First-principles data

Compound, Space group, Case, Theory, Remark, Energy per atom referenced to the I-42m atomic arrangement [meV per atom]
ordered AlAs0.25Sb0.75, #25, -, DFT-HSE06, -, 3.857
Ga4SnSb2Te, #42, Fmm2 configuration, DFT-HSE06, doubtful: it includes the strain energy of another functional's geometry, 15.87
Cu2HgSnTe4, #39, -, BLYP, -, 8.043
Ag2CuSbSe4, Pmm2, -, MS-PBEl, doubtful: it includes the strain energy of another functional's geometry, 67.34